First-principles data

When gaseous HfF4(C2H4) (name: (ethylene)tetrafluorohafnium) is calculated with ωB97X-D3(BJ), the largest F–Hf–F bond angle is 117 °.